According to HSE06 on r2SCAN geometries, a Zn atom (bonded to 4 O; to 5 O without the defect; 2.35 Å from the defect) at an O vacancy (charge +2; the missing O was bonded to 1 In and 2 Zn; nearest metals In at 2.2 Å, Zn at 2.4 Å, Zn at 2.5 Å, Ga at 2.7 Å and Ga at 2.8 Å) in amorphous InGaZnO4 (remark: such values missed their lab check; a learned potential made the glass) has a ⁶⁷Zn C_Q of -17.2 MHz.

At the r2SCAN with semicore states level, a Zn atom (bonded to 5 O at 1.86 to 2.31 Å) in In-Ga-Zn oxide (amorphous, 1:2:1 metal atomic ratio) (defect-free, quenched sample 1) (remark: such values missed their lab check; a learned potential made the glass) shows a ⁶⁷Zn C_Q of -27.2 MHz.

At the r2SCAN with semicore states level, a Zn atom (bonded to 4 O at 1.87 to 2.34 Å) in amorphous In-Zn mixed oxide with a molar In-to-Zn ratio of 1:1 (defect-free, quenched sample 1) (remark: such values missed their lab check; a learned potential made the glass) shows a ⁶⁷Zn C_Q of 48.1 MHz.

According to LAK on r2SCAN geometries, a Zn atom (bonded to 4 O; 3.68 Å from the defect) at an O vacancy holding two H (charge +2; as one H on metal and a hydroxyl; the missing O was bonded to 4 In; nearest metals In at 2.0 Å, In at 2.3 Å, In at 2.4 Å, In at 2.7 Å and In at 3.6 Å) in In-Ga-Zn oxide (amorphous, 2:1:1 metal atomic ratio) (remark: such values missed their lab check; a learned potential made the glass) has a ⁶⁷Zn C_Q of -15.3 MHz.

At the r2SCAN meta-GGA level, a Zn atom (bonded to 4 O; to 5 O without the defect; 2.43 Å from the defect) at an O vacancy holding one H (charge +1; as H on metal; the missing O was bonded to 1 In and 3 Zn; nearest metals Zn at 2.0 Å, Zn at 2.1 Å, Zn at 2.4 Å, In at 2.5 Å and In at 3.0 Å) in In-Ga-Zn oxide (amorphous, 3:1:1 metal atomic ratio) (remark: such values missed their lab check; a learned potential made the glass) shows a ⁶⁷Zn C_Q of -19.6 MHz and an electric-field-gradient (EFG) asymmetry η of 0.80.

According to r2SCAN meta-GGA, a Zn atom (bonded to 4 O; 2.52 Å from the defect) at interstitial H (charge +1; as a hydroxyl; nearest metals Zn at 2.2 Å, Zn at 2.5 Å, Zn at 2.5 Å, In at 2.7 Å and Zn at 3.1 Å) in In-Ga-Zn oxide (amorphous, 1:1:2 metal atomic ratio) (remark: such values missed their lab check; a learned potential made the glass) has a ⁶⁷Zn C_Q of -10.1 MHz and an electric-field-gradient (EFG) asymmetry η of 0.82.

At the r2SCAN meta-GGA level, a Zn atom (bonded to 4 O; 2.20 Å from the defect) at an O vacancy holding one H (charge +1; as H on metal; the missing O was bonded to 2 In and 2 Zn; nearest metals Zn at 2.0 Å, In at 2.2 Å, Zn at 2.2 Å, In at 2.3 Å and Ga at 3.7 Å) in In-Ga-Zn oxide (amorphous, 5:1:6 metal atomic ratio) (remark: such values missed their lab check; a learned potential made the glass) shows a ⁶⁷Zn C_Q of 22.3 MHz and an electric-field-gradient (EFG) asymmetry η of 0.52.

According to LAK on r2SCAN geometries, a Zn atom (bonded to 4 O at 1.93 to 1.99 Å) in amorphous In-Zn mixed oxide with a molar In-to-Zn ratio of 1:5 (defect-free, quenched sample 1) (remark: such values missed their lab check; a learned potential made the glass) has a ⁶⁷Zn C_Q of 15.3 MHz.

According to r2SCAN meta-GGA, a Zn atom (bonded to 4 O; 3.41 Å from the defect) at interstitial H (charge -1; as a hydroxyl; nearest metals Zn at 2.4 Å, Zn at 2.4 Å, Zn at 2.6 Å, Zn at 2.6 Å and Zn at 3.3 Å) in amorphous Ga-Zn oxide (Ga:Zn = 1:5) (remark: such values missed their lab check; a learned potential made the glass; it may ionize in a larger cell; metals trap two of the electrons, and in HSE06 such forms are almost never as stable as charge +1; includes a lasting rearrangement of the glass) has a ⁶⁷Zn C_Q of 29.7 MHz and an electric-field-gradient (EFG) asymmetry η of 0.43.

According to LAK on r2SCAN geometries, a Zn atom (bonded to 4 O at 1.95 to 2.01 Å) in In-Ga-Zn oxide (amorphous, 4:2:3 metal atomic ratio) (defect-free, quenched sample 6) (remark: such values missed their lab check; a learned potential made the glass) has a ⁶⁷Zn C_Q of 11.0 MHz.

According to r2SCAN meta-GGA, a Zn atom (bonded to 4 O; 3.21 Å from the defect) at an O vacancy (charge +2; the missing O was bonded to 2 In and 2 Zn; nearest metals In at 1.6 Å, Zn at 2.8 Å, In at 2.8 Å, Zn at 3.2 Å and Zn at 3.2 Å) in amorphous In-Zn oxide (In:Zn = 1:3) (remark: such values missed their lab check; a learned potential made the glass; includes a lasting rearrangement of the glass) has a ⁶⁷Zn C_Q of 13.6 MHz and an electric-field-gradient (EFG) asymmetry η of 0.49.

According to HSE06 on r2SCAN geometries, a Zn atom (bonded to 4 O; 2.94 Å from the defect) at an O vacancy holding two H (charge +2; as one H on metal and a hydroxyl; the missing O was bonded to 1 Ga and 3 Zn; nearest metals Ga at 1.9 Å, Zn at 1.9 Å, Zn at 2.1 Å, Zn at 2.8 Å and Zn at 3.3 Å) in amorphous Ga-Zn mixed oxide with a molar Ga-to-Zn ratio of 1:2 (remark: such values missed their lab check; a learned potential made the glass) has a ⁶⁷Zn C_Q of -34.2 MHz.

At the LAK on r2SCAN geometries level, a Zn atom (bonded to 4 O; 3.40 Å from the defect) at an O vacancy (charge 0; the missing O was bonded to 1 In and 3 Zn; nearest metals In at 1.7 Å, Zn at 2.0 Å, Zn at 2.3 Å, Zn at 2.5 Å and Zn at 3.4 Å) in amorphous In-Ga-Zn oxide (In:Ga:Zn = 3:1:2) (remark: such values missed their lab check; a learned potential made the glass; it may ionize in a larger cell) shows a ⁶⁷Zn C_Q of 26.9 MHz.

According to r2SCAN meta-GGA, a Zn atom (neighbours O at 1.89, 1.93, 1.95 and 2.08 Å; nearest metal Zn at 3.10 Å; 2.47 Å from the defect) at interstitial H (charge +1; as a hydroxyl; nearest metals Zn at 2.5 Å, Zn at 2.6 Å, Ga at 2.7 Å, In at 2.7 Å and In at 2.9 Å) in amorphous In-Ga-Zn oxide (In:Ga:Zn = 2:2:1) (remark: such values missed their lab check; a learned potential made the glass) has a ⁶⁷Zn C_Q of -22.2 MHz and an electric-field-gradient (EFG) asymmetry η of 0.83.

At the r2SCAN meta-GGA level, a Zn atom (bonded to 3 O; to 4 O without the defect; 1.36 Å from the defect) at an O vacancy holding one H (charge -1; as H on metal; the missing O was bonded to 1 Ga and 3 Zn; nearest metals Zn at 1.4 Å, Zn at 1.4 Å, Zn at 1.6 Å, Zn at 3.4 Å and Zn at 3.4 Å) in amorphous In-Ga-Zn oxide (In:Ga:Zn = 1:3:6) (remark: such values missed their lab check; a learned potential made the glass; metals trap two of the electrons, and in HSE06 such forms are almost never as stable as charge +1) shows a ⁶⁷Zn C_Q of 13.3 MHz and an electric-field-gradient (EFG) asymmetry η of 0.70.

At the r2SCAN meta-GGA level, a Zn atom (bonded to 5 O at 1.98 to 2.08 Å) in In-Ga-Zn oxide (amorphous, 5:1:3 metal atomic ratio) (defect-free, quenched sample 4) (remark: such values missed their lab check; a learned potential made the glass) shows a ⁶⁷Zn C_Q of 21.7 MHz and an electric-field-gradient (EFG) asymmetry η of 0.53.